## Sc4Fe3CuSn4 in Pm
r²SCAN results
highest magnetic moment on any atom: 2.72 μB
saturation magnetization: 0.00 T
spin polarization ratio at the Fermi energy (absolute value): 0.00 %
energetic preference for ferromagnetism over the lowest-lying alternative ordering: -74 meV per magnetic atom

## MnAl3N4 in Cm
r²SCAN results
highest magnetic moment on any atom: 3.23 μB
saturation magnetization: 0.54 T
spin polarization ratio at the Fermi energy (absolute value): 100 %
energetic preference for ferromagnetism over the lowest-lying alternative ordering: 44 meV per magnetic atom

## ZrTiVMn3 in P4mm
r²SCAN results
highest magnetic moment on any atom: 3.43 μB
saturation magnetization: 0.58 T
spin polarization ratio at the Fermi energy (absolute value): 32 %

## TaCo4Ge4 in P63mc
r²SCAN results
remark: the magnetic order is undecided
highest magnetic moment on any atom: 1.54 μB
saturation magnetization: 0.17 T
spin polarization ratio at the Fermi energy (absolute value): 4 %
energetic preference for ferromagnetism over the lowest-lying alternative ordering: 0.0 meV per magnetic atom

## Mn2TaGa in P4/mmm
r²SCAN results
highest magnetic moment on any atom: 2.80 μB
saturation magnetization: 0.85 T
spin polarization ratio at the Fermi energy (absolute value): 42 %
energetic preference for ferromagnetism over the lowest-lying alternative ordering: 28 meV per magnetic atom

## Lu3Cu2FeO7 in P3m1
r²SCAN+U results
highest magnetic moment on any atom: 3.87 μB
saturation magnetization: 0.00 T
energetic preference for ferromagnetism over the lowest-lying alternative ordering: -172 meV per magnetic atom

## BiRuTaO7 in P-1
r²SCAN+rVV10 results
highest magnetic moment on any atom: 0.84 μB
saturation magnetization: 0.00 T
energetic preference for ferromagnetism over the lowest-lying alternative ordering: -33 meV per magnetic atom

## ScMnInBi3 in P3m1
r²SCAN+rVV10 results
highest magnetic moment on any atom: 4.13 μB
spin polarization ratio at the Fermi energy (absolute value): 8 %

## LaOsO4 in Cmc21
HSE results
highest magnetic moment on any atom: 1.24 μB
saturation magnetization: 0.00 T
energetic preference for ferromagnetism over the lowest-lying alternative ordering: -235 meV per magnetic atom

## Mn2FeAs in Pmmm
r²SCAN results
highest magnetic moment on any atom: 3.69 μB
saturation magnetization: 0.49 T
spin polarization ratio at the Fermi energy (absolute value): 31 %
energetic preference for ferromagnetism over the lowest-lying alternative ordering: -113 meV per magnetic atom

## SrAcFeTaO6 in P-1
r²SCAN+U results
highest magnetic moment on any atom: 3.45 μB
saturation magnetization: 0.00 T
energetic preference for ferromagnetism over the lowest-lying alternative ordering: -5 meV per magnetic atom

## TiV2S7 in P-1
HSE06+D3 results
highest magnetic moment on any atom: 1.31 μB
saturation magnetization: 0.14 T

## LiFe(SO4)F (lithium iron fluorosulfate) in P-1
r²SCANh results
remark: the magnetic order is undecided
highest magnetic moment on any atom: 3.40 μB
saturation magnetization: 0.00 T
energetic preference for ferromagnetism over the lowest-lying alternative ordering: -7 meV per magnetic atom

## Y4Ge in I4/mmm
r²SCAN results
highest magnetic moment on any atom: 0.22 μB
saturation magnetization: 0.00 T
spin polarization ratio at the Fermi energy (absolute value): 0.00 %
energetic preference for ferromagnetism over the lowest-lying alternative ordering: -6.9 meV per magnetic atom

## WMnB4 in R-3m
r²SCAN results
highest magnetic moment on any atom: 2.76 μB
saturation magnetization: 0.00 T
spin polarization ratio at the Fermi energy (absolute value): 0.00 %
energetic preference for ferromagnetism over the lowest-lying alternative ordering: -82 meV per magnetic atom

## Ba2CoS3 in Pnma
r²SCAN results
highest magnetic moment on any atom: 2.28 μB
saturation magnetization: 0.00 T
energetic preference for ferromagnetism over the lowest-lying alternative ordering: -38.5 meV per magnetic atom

## TiIn2Sn in P2/m
r²SCAN results
highest magnetic moment on any atom: 0.81 μB
saturation magnetization: 0.00 T
spin polarization ratio at the Fermi energy (absolute value): 0.00 %
energetic preference for ferromagnetism over the lowest-lying alternative ordering: -19 meV per magnetic atom

## Sr4CuO5 in I-4
r²SCAN results
highest magnetic moment on any atom: 0.59 μB
saturation magnetization: 0.00 T
energetic preference for ferromagnetism over the lowest-lying alternative ordering: -1 meV per magnetic atom

## IrCu2Ag in P-6m2
r²SCAN results
remark: the magnetic order is undecided
highest magnetic moment on any atom: 0.41 μB
saturation magnetization: 0.10 T
spin polarization ratio at the Fermi energy (absolute value): 32 %
energetic preference for ferromagnetism over the lowest-lying alternative ordering: 1 meV per magnetic atom

## K2Na3B3 in P4mm
r²SCAN results
remark: the magnetic order is undecided
highest magnetic moment on any atom: 0.11 μB
saturation magnetization: 0.00 T
spin polarization ratio at the Fermi energy (absolute value): 2 %

## Mn4Si3 in P21/c
r²SCAN results
highest magnetic moment on any atom: 3.17 μB
saturation magnetization: 1.36 T
spin polarization ratio at the Fermi energy (absolute value): 15 %
energetic preference for ferromagnetism over the lowest-lying alternative ordering: 12 meV per magnetic atom

## CuIrO3 in P-1
r²SCAN results
highest magnetic moment on any atom: 0.57 μB
saturation magnetization: 0.01 T
spin polarization ratio at the Fermi energy (absolute value): 5 %
energetic preference for ferromagnetism over the lowest-lying alternative ordering: -53 meV per magnetic atom

## CoHfSnO6 in P21212
r²SCAN+U+rVV10 results
highest magnetic moment on any atom: 0.97 μB
saturation magnetization: 0.00 T
energetic preference for ferromagnetism over the lowest-lying alternative ordering: -4 meV per magnetic atom

## Co2GaB in Cmcm
r²SCAN results
highest magnetic moment on any atom: 1.06 μB
saturation magnetization: 0.56 T
spin polarization ratio at the Fermi energy (absolute value): 50 %
energetic preference for ferromagnetism over the lowest-lying alternative ordering: 9 meV per magnetic atom